Calculated properties

GGA-PBEsol gives the band of the rock of CH3 bonded to N (the 3rd highest in wavenumber of 3 such; 2 modes per cell) at the reacting site before the step O-H* + (O)2Hf(C5H5)(NMe2)* → (O)3Hf(C5H5)* + HNMe2 (earlier: HfCp(NMe2)3 binds at O-H and loses NMe2 as HNMe2, then the grafted group loses NMe2 as HNMe2 to another O-H) on SiO2 (amorphous, surface OH: 4.1 nm⁻²) (cell area 1.5 nm²) (remark: not checked against measurements; one small patch, and a learned potential made the glass) an infrared intensity (per cell, field normal to the surface) of 0.1 km/mol.
harmonic transition-state theory on RPBE//rev-vdW-DF2 gives Nb(CH3)3Cl2* → Nb(CH3)3Cl* + Cl* on the Si-terminated NbSi2(10-12) surface with 3.3 N(CH3)2/nm² preadsorbed (surface cell area 1.53 nm²) (remark: the layer rearranges into a higher form than its reference, and a lower one may exist; the surface itself rearranges; the search may have missed a lower arrangement of the layer; may be too fast, as any rise to the separated fragments isn't counted; the reactant is unbound in this method, so this means little) a log10 of the forward rate constant in s⁻¹ (200 °C) of 13.0, a log10 of the forward rate constant in s⁻¹ (300 °C) of 13.1 and a log10 of the forward rate constant in s⁻¹ (400 °C) of 13.1.
r2SCAN ΔSCF on r2SCAN+rVV10 geometries predicts that an N atom (bonded to 2 C and Hf; one of 4 alike) of intact adsorbed Hf(NEt2)4 on OH-terminated m-HfO2(-111) (terminal OH: 2.3 nm⁻², bridging OH: 2.3 nm⁻²) (surface coverage 0.57 nm⁻²) (remark: its lab check passed, but had no case like this; at best metastable, as a reacted form is lower) has a core-level N 1s binding energy (from the vacuum level of the adsorbate-free surface, calibrated to one measured line) of 401.96 eV.
PBEsol on r2SCAN+rVV10 geometries predicts that perovskite CaTiO3 with 1 In and 1 Ta both substituting for Ti per 8 formula units (zero-stress geometry in P1, lowest-energy atomic arrangement found, axes chosen so that apc ≤ bpc ≤ cpc) (remark: this method missed its lab check) has an optical permittivity along a of 5.65, an optical permittivity along b of 5.63 and an optical permittivity along c of 5.58.
HSE predicts that a Si atom (bonded to 1 O at 1.67 Å, 1 Si at 2.38 Å and 1 Ge at 2.43 Å; 1.4 Å from the defect's centre; 0.6 Å into the Si0.5Ge0.5 from the interface) at an O vacancy (charge 0; 0.2 Å into the Si0.5Ge0.5 from the interface) in a stack of SiO2/Si0.5Ge0.5(001) strained to Si (remark: one small model of the interface; the alloy is an ordered stand-in) has an intrinsic-atomic-orbital (IAO) charge of Si (ground state) of 0.58 e.
rev-vdW-DF2 predicts that an ordered monolayer of the phosphonic acid C12H11O3P (R-PO(OH)2 → RPO3H* + ½ H2, R = biphenyl-4-yl) on bare Ag(111) (4.63 molecules per nm², 2 per cell) (remark: this kind of calculation missed its lab check) has a monolayer thickness (from the uncoated surface's top atom to the molecules', not counting H) of 11.7 Å.
harmonic transition-state theory on optB88-vdW//rev-vdW-DF2 predicts that the reaction Al(N(CH3)2)(CH3)* → Al(N(CH3)2)* + CH3* on Al-terminated D023-ZrAl3(110) (remark: the same calculation in rev-vdW-DF2 missed its lab check on barriers) has a log10 of the forward rate constant in s⁻¹ (200 °C) of 3.9, a log10 of the forward rate constant in s⁻¹ (300 °C) of 5.4, a log10 of the forward rate constant in s⁻¹ (400 °C) of 6.4 and a log10 of the backward rate constant in s⁻¹ (300 °C, per site at unit coverages) of 11.2.
r²SCAN predicts that a Ga atom (bonded to 4 O; 3.21 Å from the defect) at an O vacancy with one H 2.1 Å away (charge -1; as H on metal; the missing O was bonded to 1 Ga and 2 Zn; the metals nearest to the vacant site are Ga at 1.4 Å, Zn at 1.7 Å, Zn at 1.7 Å, Zn at 2.9 Å and Ga at 3.2 Å) in a-Ga-Zn-O (cation ratio Ga:Zn = 1:5) (remark: such values missed their lab check; a learned potential made the glass; metals trap two of the electrons, and in HSE06 such forms are almost never as stable as charge +1) has a quadrupole coupling C_Q of ⁷¹Ga of 12.4 MHz and a field-gradient asymmetry η of 0.75.
r2SCAN+rVV10 on r2SCAN geometries predicts that cleavage through a sheet of interstitial Fe in the (111) plane of Si (space group Fd-3m) (1.95 Fe per nm² or 1 per 4 primitive cells of the plane, neutral cell, cut between atomic planes 2.36 Å apart) (remark: not checked against measurements; may depend on the slab's thickness; less certain, as the guest may lift the face's reconstruction) has a relative change in the relaxed work of separation (from the pure crystal's) of -6.2 % and a relaxed work of separation (both faces together) of 3.10 J/m².
r2SCAN on HSE06 geometries predicts that the C_{O}–Sc_{Hf} pair in ordered Hf0.5Zr0.5O2 (space group Pc) (polar orthorhombic phase, Hf and Zr in alternate (001) planes, charge 0, spin 1/2, on the O site with 2 Hf and 1 Zr at a mean 2.11 Å, about C1 symmetry, nucleus: C with 1 O at 1.39 Å, 1 Hf at 2.23 Å, 1 Sc at 2.26 Å and 2 Zr at 2.36 to 2.60 Å, part of the defect and with the most spin) (remark: this charge is never the stable one; in a test radical the isotropic part was over 25% off the all-electron value) has an isotropic ¹³C hyperfine coupling a of 90.7 MHz and an axial ¹³C hyperfine coupling b (A∥ = a + 2b) of 60.6 MHz.
r²SCAN gives S on Si's site with added H near the interface of pseudomorphic Si0.75Ge0.25 on Si(001) (3.3 Å into the Si0.75Ge0.25 from interface 1) (remark: one site in one model; not checked against measurements) a binding energy (positive if bound) relative to a free H atom (charge +1 before and after) of 2.54 eV, a binding energy (positive if bound) relative to a free H atom (charge 0 before and after) of 2.43 eV, a binding energy (positive if bound) relative to a free H atom (Fermi level at the VBM of Si0.75Ge0.25) of 2.54 eV, a binding energy (positive if bound) relative to a free H atom (Fermi level at mid-gap of Si0.75Ge0.25) of 2.54 eV and a binding energy (positive if bound) relative to a free H atom (Fermi level at the CBM of Si0.75Ge0.25) of 2.43 eV.
r²SCAN predicts that the Mg_{Ga}–H_{i} pair in zincblende GaAs (space group F-43m) (Cs-symmetric defect, net charge 0) (remark: the cell may be too small) has a bond length H-As (at the defect, 64-site cell, one k-point) of 1.526 Å, a bond length Mg-H (at the defect, 64-site cell, one k-point) of 1.910 Å and a net spin moment of 0 μB.
HSE06 (partly with r2SCAN force constants) + T-matrix predicts that Be on Al's site in α-Al2O3 (space group R-3c) (charge -1, Be relaxed off the site) (remark: not checked against measurements; the defect's scattering is probably a little low; a charged defect's resonance can depend on the cell's size) has a lowest resonant phonon-scattering frequency (sharp or broad, from the scattering phase shifts) of 6.6 THz.
r²SCAN gives an In atom (bonded to 5 O and 1 H; to 6 O without the defect; 1.97 Å from the defect) at an O vacancy holding one H (charge +1; as H on metal; the missing O was bonded to 2 In and 1 Ga; nearest metals In at 1.9 Å, In at 2.1 Å, Ga at 2.7 Å, Ga at 3.1 Å and Ga at 3.4 Å) in amorphous mixed oxide of indium, gallium and zinc in the atomic proportions 3:2:1 (remark: such values missed their lab check, which had only other elements; a learned potential made the glass) a quadrupole coupling C_Q of ¹¹⁵In of 132 MHz and a field-gradient asymmetry η of 0.54.
r2SCAN ΔSCF on r2SCAN+rVV10 geometries gives a C atom (in a molecule with no bond to the surface; bonded to 2 C and Si) of intact adsorbed SiPh(OMe)3 on β-Si3N4(0001) with 6.0 NH2 and 6.0 NH per nm² (coverage 0.67 per nm²) (remark: not checked against measurements) an initial-state part of the C 1s shift (relative to C bonded to 2 C and Si in gaseous SiPh(OMe)3) of 0.08 eV.
r²SCAN gives GaSb (space group F-43m) (compressive loading in the [111] direction, uniaxial stress state) (remark: not checked against measurements; approximate; only a few wavevectors were tested) a true stress at the first instability (by a soft phonon) of 14.1 GPa and an engineering compressive strain at the first instability of 14.9 %.
r²SCAN predicts that Mo3Si (space group Pm-3n) (Cr3Si-type crystal, [110] shear loading on (001), cell otherwise free to relax) has a strain normal to the plane (at 21% shear strain) of 1.7 %, a strain normal to the plane (at 24.5% shear strain) of 2.3 %, a strain normal to the plane (at 28% shear strain) of 3.1 %, a strain normal to the plane (at 31.5% shear strain) of 3.9 % and a strain normal to the plane (at 35% shear strain) of 5.3 %.
binary-encounter-Bethe (BEB) theory on G0W0 levels//ωB97X-D3(BJ) gives gaseous BCl3(NCMe) (name: (acetonitrile)trichloroboron) (remark: not checked against measurements) a total electron-impact ionization cross section at 12 eV of 0.767 Å², a total electron-impact ionization cross section at 15 eV of 3.14 Å², a total electron-impact ionization cross section at 20 eV of 7.39 Å², a total electron-impact ionization cross section at 30 eV of 13.5 Å², a total electron-impact ionization cross section at 50 eV of 18.3 Å² and a total electron-impact ionization cross section at 70 eV of 19.1 Å².
PBEsol on HSE06 geometries predicts that the Ga_{Mg}–Ti_{Mg} pair in MgO (space group Fm-3m) (charge -1, spin 1, about C2v symmetry, nucleus: O with 5 Mg at 1.97 to 2.15 Å, 3.63 Å from the atom with the most spin, mean of 2 alike) has an isotropic ¹⁷O hyperfine coupling a of -1.50 MHz, an axial ¹⁷O hyperfine coupling b (A∥ = a + 2b) of -0.80 MHz, a quadrupole coupling eQVzz/h of ¹⁷O of 0.59 MHz and a net spin on the atom (in its Voronoi cell) of 0.005 electrons.
transition-state theory on RPBE with r2SCAN+rVV10's prefactor gives Ta/Mo(110) (single adatom, 1.5% biaxial compression) (remark: not checked against measurements) a rate per path of hopping in the easiest direction (25 °C) of 5700 s⁻¹, a rate per path of hopping in the easiest direction (100 °C) of 280000 s⁻¹, a rate per path of hopping in the easiest direction (250 °C) of 2.3e+07 s⁻¹ and a rate per path of hopping in the easiest direction (400 °C) of 2.7e+08 s⁻¹.
rev-vdW-DF2 on r2SCAN+rVV10 geometries gives one H2O molecule in In2O3 in the amorphous state (lowest-energy site in one cell, centered 1.82 Å from the nearest atom of the pristine glass, shortest contact H–O 1.30 Å) (remark: not checked against measurements; a learned potential made the glass; for the intact gas, which may also react with the glass; a lower site may be missing) a solution energy (from the free gas, negative if bound) of 0.43 eV.
r²SCAN gives Tm-substituted m-phase HfO2 (P21/c) with a Tm cation fraction of 6.25% and a compensating O-vacancy fraction of 1.56% (zero stress, one Hf30Tm2O63 special quasirandom structure (SQS)) (remark: not checked against measurements) a shortest edge of the pseudocubic cell of 5.132 Å, a middle edge of the pseudocubic cell of 5.197 Å and a longest edge of the pseudocubic cell of 5.305 Å.
RPBE + harmonic transition-state theory on rescaled r2SCAN geometries and vibrations gives an additional Cl atom in a-Ti35Al15N50 (avg. over cells, w/o tunneling) (remark: not checked against measurements; the glass itself settled at a site, which makes this unsure; the glass itself settled at a saddle, which makes this unsure; a cell of the glass isn't fully settled; the settled glass's own saddles weren't calculated, which makes the barrier unsure; a most stable site has a host atom moved to another place, and a lower one may have been missed; one hop may have a higher saddle; an unconverged hop may be higher; leaves out a cell with no converged saddle; for H in metallic glasses such barriers are mostly above the measured ones; a learned potential made the glass; may be off by several orders of magnitude) a log10 of the diffusivity in m²/s (25 °C) of -67.8, a log10 of the diffusivity in m²/s (100 °C) of -55.6 and a log10 of the diffusivity in m²/s (400 °C) of -33.9.
rev-vdW-DF2 gives the reaction TiCpCl3* → TiCl3* + (Cp)* on Si-terminated C54-TiSi2(111) precovered with 3.7 N(CH3)2 per nm² (surface cell area 1.36 nm²) (remark: this method missed its lab check on clean surfaces' barriers; the surface itself rearranges; the layer rearranges into a higher form than its reference, and a lower one may exist; a lower path may have been missed; only an estimate, as no saddle converged) an activation barrier from the adsorbed reactant of 3.33 eV and an energy of the transition state relative to the gas-phase reactant of 2.70 eV.
r²SCAN gives a Ga atom (bonded to 5 O; 3.37 Å from the defect) at an O vacancy with one H 3.1 Å away (charge -1; as H on metal; the missing O was bonded to 1 Ga and 2 Zn; the metals nearest to the vacant site are Zn at 1.6 Å, Ga at 1.6 Å, Zn at 2.2 Å, Zn at 2.6 Å and In at 3.3 Å) in amorphous mixed oxide of indium, gallium and zinc in the atomic proportions 2:1:1 (remark: such values missed their lab check; a learned potential made the glass; the structure isn't a minimum in HSE06; it may ionize in a larger cell; metals trap two of the electrons, and in HSE06 such forms are almost never as stable as charge +1) a quadrupole coupling C_Q of ⁷¹Ga of 14.0 MHz and a field-gradient asymmetry η of 0.45.
r2SCAN+rVV10 gives the etch step *Y + *OH + HCl(g) + H2O(g) → *Y-Cl + H2O(g) + H2O(g) (HCl turning OH into H2O, with H2O as the proton's relay) on hydroxylated bixbyite Y2O3(111), with 3.1 bridging OH per nm² (1.94 nm² cell) a O-Y distance at the transition state (a bond that the reaction breaks, longest of 3) of 3.70 Å and a lower bound on the transition state's imaginary frequency of 529 cm-1.
r²SCAN gives an O vacancy with Mg in place of Hf beside it near the interface of monoclinic HfO2(001) on amorphous SiO2 (m-HfO2 side of interface 1, defect-interface separation 0.7 Å) (remark: one site in one model; one charge is only metastable; a lower electronic state wasn't relaxed; the same calculation in HSE06 missed its lab check) a transition level above valence band of monoclinic HfO2 (-1/-2) of 5.22 eV.
rev-vdW-DF2 + harmonic transition-state theory predicts that N diffusion in θ-CuAl2 toward the Al-terminated (001) surface (weakest-bound N_ads of 7 per cell (9.6 atoms nm⁻²), starting 2.15–5 Å below the surface and ending in the first 2.15 Å below it, both at minimum-energy sites, coadsorbates staying on the surface) (remark: not checked against measurements; the layer reconstructs the surface, and other reconstructions may be lower; a whole plane shifted sideways, so it may depend on the slab's size; metastable, as a structure with another adatom moved lies lower; a lower minimum on the inner side makes the barrier from there higher; the saddle leads to a state with another adatom moved) has a log10 of the rate constant in s⁻¹ (200 °C) of 0.6, a log10 of the rate constant in s⁻¹ (300 °C) of 2.8 and a log10 of the rate constant in s⁻¹ (400 °C) of 4.3.
ωB97M-V with measured sublimation enthalpies and rev-vdW-DF2's formation energy of the solid gives the formation of solid Mo5Si3 via 5 MoO2Cl2(g) + 11 Si2Cl6(g) + 10 H2(g) → Mo5Si3(s) + 19 SiCl4(g) + 10 H2O(g) (remark: this method missed its lab check) a reaction enthalpy at 298 K of -19.04 eV.
r2SCAN+rVV10 predicts that single Nb atom on freestanding 1T-HfS2 monolayer with one S vacancy in the top S layer (adsorbed from below) has a Bader charge of Nb of 0.77 e, a shortest Nb-S distance of 2.37 Å and a shortest Nb-Hf distance of 2.94 Å.
rev-vdW-DF2//r2SCAN+rVV10 predicts that the reaction O(g) → O(surface) on H-capped Ge(111) (H:Ge = 1:1 in the top layer) carrying 0.8 adsorbed O per nm² (1.25 nm² surface cell) (remark: r2SCAN+rVV10 missed its lab check on metals) has a mean reaction energy (from zero up to this coverage) of -5.57 eV.
LDA predicts that layered hexagonal GaN alloyed with In (16.7% of the cation sublattice), flat layers imposed (Ga40In8N48 SQS supercell, one configuration, coherent with wurtzite (0001) at -3% biaxial strain) (remark: not checked against measurements) has a lattice constant a of 3.114 Å and a lattice constant c of 5.937 Å.